Within r2SCAN+rVV10, TiO2:Sn (α-PbO2 structure, 5 Sn_Ti in the 8-f.u. cell) (SQS, no configurational averaging, zero stress, space group: P1) (remark: not checked against measurements; the α-PbO2-type cell's phonons weren't tested) is found to have an avg. bond distance for Sn of 2.052 angstrom, a CN_eff(Sn) of 5.9, an avg. bond distance for Ti of 1.954 angstrom and a CN_eff(Ti) of 5.5. rutile SnO2 (stress-free, space group P42/mnm) was studied in r2SCAN+rVV10 (remark: not checked against measurements), where its avg. bond distance for Sn equals 2.061 angstrom, its length of the shortest bond to any tin atom equals 2.053 angstrom, its CN_eff(Sn) equals 6, its largest tin shift from the ideal position equals 0.00 angstrom and its largest oxygen shift from the ideal position equals 0.01 angstrom.